Simulation summary

compound	space group	method	E_f [eV per atom]
BaKSb	P63/mmc, #194	LDA	-0.82